DFT results

| Crystal | System | Theory | Remark | C_Q(⁶⁷Zn) [MHz] | Quadrupolar asymmetry parameter ηQ |
|---|---|---|---|---|---|
| reduced-density amorphous InGaZnO4 (ρ = 5.53 g cm⁻³) | Zn atom (with a share of the trapped electrons; neighbours O at 1.88 Å; H at 1.64 Å; nearest metal In at 2.58 Å; 1.64 Å from the defect) at an O vacancy holding one H (charge -1; as H on metal; the missing O was bonded to 1 Ga and 2 Zn; nearest metals Zn at 1.8 Å, Zn at 2.5 Å, Ga at 2.7 Å, Zn at 3.4 Å and Ga at 3.8 Å) | DFT (r2SCAN) | such values missed their lab check; a learned potential made the glass; metals trap two of the electrons, and in HSE06 such forms are almost never as stable as charge +1 | 50.0 | 0.13 |